hydroxylated α-Al2O3(0001) with 15.3 bridging OH/nm², reaction O-AlMe(OiPr)* + O3 → O-AlMe(OCMe2-OOOH)* (oxidant's insertion; following O-H* + AlMe2(OiPr) → O-AlMe(OiPr)* + CH4; the grafted Al is bonded to one O and one OH of the surface), 1.37 nm² slab cell by RPBE//r2SCAN+rVV10 (remark: not checked against measurements; an electron probably moves on adsorption; its electronic state is in doubt; the surface has already gained unpaired spins) -> adsorption energy before reaction (negative if bound) -0.29 eV
surface reaction Rh(cyclo[C(CHCH3)CHCHCHCH])_ads → Rh_ads + cyclo[C(CHCH3)CHCHCHCH]_ads on Rh(211) by harmonic transition-state theory on rev-vdW-DF2 (remark: this method missed its lab check on barriers; an adsorbate's ring lies on the surface, and has nearly left its metal; close to its periodic image, so may depend on the cell's size) -> log10(k1/s⁻¹), forward step, T = 200 °C 8.1, log10(k1/s⁻¹), forward step, T = 300 °C 9.0, log10(k1/s⁻¹), forward step, T = 400 °C 9.6
ligand dissociation step (cyclo[C(CH2)CHCHCHCH])Ir(CHD)(ad) → cyclo[C(CH2)CHCHCHCH](ad) + Ir(CHD)(ad) on the (100) facet of Ir, chd: 1,3-cyclohexadiene by harmonic transition-state theory on RPBE//rev-vdW-DF2 (remark: the barrier may be far too high, as the path may not begin at the reactant's lowest pose) -> common logarithm of the rate constant of the back reaction in s⁻¹ per site, at 300 °C and unit coverages -6.9
gaseous VO(OiPr), name: isopropoxooxovanadium by binary-encounter-Bethe (BEB) theory on G0W0 levels//ωB97X-D3(BJ) (remark: not checked against measurements) -> total ionisation cross section σ_ion for 10 eV electrons 0.132 Å², total ionisation cross section σ_ion for 12 eV electrons 0.692 Å², total ionisation cross section σ_ion for 15 eV electrons 2.38 Å², total ionisation cross section σ_ion for 20 eV electrons 5.88 Å², total ionisation cross section σ_ion for 30 eV electrons 10.9 Å², total ionisation cross section σ_ion for 50 eV electrons 15.2 Å²